First-principles data

We ran r²SCAN on gamma-Er2Si2O7 and found that its donor level depth E_C − E_D (hydrogenic model) is 121.6 meV, its donor Bohr radius is 6.9 Å and its static dielectric constant for point-charge screening is 9.0. When MgSnP2 [I-42d] is calculated with r²SCAN, the donor level depth E_C − E_D (hydrogenic model) is 21.6 meV, the donor Bohr radius is 31.3 Å and the static dielectric constant for point-charge screening is 10.6. We ran r²SCAN on AgZn2GaSe4 [I-42m, #121] and found that its donor level depth E_C − E_D (hydrogenic model) is 16.0 meV, its donor Bohr radius is 44.8 Å and its static dielectric constant for point-charge screening is 10.0. When Ag2InGaTe2Se2 [C2, #5] is calculated with r²SCAN+rVV10, the donor level depth E_C − E_D (hydrogenic model) is 7.7 meV, the donor Bohr radius is 80.1 Å and the static dielectric constant for point-charge screening is 11.7. When chalcopyrite CuGaS2 [I-42d] is calculated with r²SCAN, the donor level depth E_C − E_D (hydrogenic model) is 26.3 meV, the donor Bohr radius is 28.0 Å and the static dielectric constant for point-charge screening is 9.7. When stannite-type Cu2ZnGeS4 is calculated with r²SCAN, the donor level depth E_C − E_D (hydrogenic model) is 22.4 meV, the donor Bohr radius is 30.6 Å and the static dielectric constant for point-charge screening is 10.5. We ran r²SCAN+rVV10 on SrGe3S4 [Pm, #6] and found that its donor level depth E_C − E_D (hydrogenic model) is 11.0 meV, its donor Bohr radius is 27.7 Å and its static dielectric constant for point-charge screening is 22.5. We ran r²SCAN+rVV10 on La2Te2S [Cmc2_1, #36] and found that its donor level depth E_C − E_D (hydrogenic model) is 40.2 meV, its donor Bohr radius is 11.1 Å and its static dielectric constant for point-charge screening is 16.2. When MgCd2Se3 [Imm2] is calculated with r²SCAN, the donor level depth E_C − E_D (hydrogenic model) is 29.4 meV, the donor Bohr radius is 28.2 Å and the static dielectric constant for point-charge screening is 8.7. We ran r²SCAN on γ-LiBO2 and found that its donor level depth E_C − E_D (hydrogenic model) is 176.24 meV, its donor Bohr radius is 5.5 Å and its static dielectric constant for point-charge screening is 7.5. When TlBSe3 [Cc] is calculated with r²SCAN+rVV10, the donor level depth E_C − E_D (hydrogenic model) is 18.1 meV, the donor Bohr radius is 21.1 Å and the static dielectric constant for point-charge screening is 19.3. When ZnGa2S4 [P-42m, #111] is calculated with r²SCAN, the donor level depth E_C − E_D (hydrogenic model) is 45.1 meV, the donor Bohr radius is 18.0 Å and the static dielectric constant for point-charge screening is 8.9. When Rb2ZnSnS4 [I-4] is calculated with r²SCAN, the donor level depth E_C − E_D (hydrogenic model) is 92.8 meV, the donor Bohr radius is 9.0 Å and the static dielectric constant for point-charge screening is 9.1. When Zn2SnSiP4 [I-4] is calculated with r²SCAN, the donor level depth E_C − E_D (hydrogenic model) is 41.2 meV, the donor Bohr radius is 14.4 Å and the static dielectric constant for point-charge screening is 12.1. When Cd2ZnSe3 [Cmc21] is calculated with r²SCAN, the donor level depth E_C − E_D (hydrogenic model) is 16.2 meV, the donor Bohr radius is 45.2 Å and the static dielectric constant for point-charge screening is 9.8. When Sc3InS6 [Fdd2] is calculated with r²SCAN+rVV10, the donor level depth E_C − E_D (hydrogenic model) is 39.9 meV, the donor Bohr radius is 8.5 Å and the static dielectric constant for point-charge screening is 19.7.